Calculated properties

Ca3LaCr2Ti2O12 (space group P1) / r2SCAN+U / compression modulus: 190 GPa
Mn2TiS6 (space group P-3m1) / r2SCAN+rVV10 / compression modulus: 40 GPa
gadolinium osmium boride GdOsB4 (space group Pbam) / r2SCAN meta-GGA / compression modulus: 240 GPa
beta-lithium sulfate (space group P21/c) / r2SCAN meta-GGA / compression modulus: 40 GPa; vs measured: Li2SO4 (fcc, Fm-3m): bulk modulus = 19.7 GPa (single crystal, 920 K, from elastic constants, Brillouin scattering)
rhombohedral chromium triiodide / r2SCAN+U+rVV10 / compression modulus: 17 GPa
Li2BeF4 (FLiBe) (space group R-3) / r2SCAN meta-GGA / compression modulus: 54 GPa
Cr2MnAuN (space group Pmm2) / r2SCAN meta-GGA / compression modulus: 143 GPa
Mg-Ni-Pt-Zn compound MgNiPtZn (space group I-4m2) / r2SCAN meta-GGA / compression modulus: 147 GPa
SrCaSn2Te4 (space group P2/m) / r2SCAN+rVV10 / compression modulus: 42 GPa
PdPtCu6 (space group P4/mmm) / r2SCAN meta-GGA / compression modulus: 179 GPa
Zr-Au-Al compound ZrAu2Al2 (space group P4/nmm) / r2SCAN meta-GGA / compression modulus: 136 GPa
Sr-Pd-Cu compound Sr3PdCu (space group P21/m) / r2SCAN meta-GGA / compression modulus: 24 GPa
barium lutetium iron oxide BaLuFe4O7 (space group P21) / r2SCAN+U / compression modulus: 120 GPa
KNiPO4 (space group Pna21) / r2SCAN+U / compression modulus: 59 GPa
K9Y3Si12O32F2 (space group P-1) / r2SCAN meta-GGA / compression modulus: 59 GPa
Sc2OSe2 (space group Ibam) / r2SCAN meta-GGA / compression modulus: 98 GPa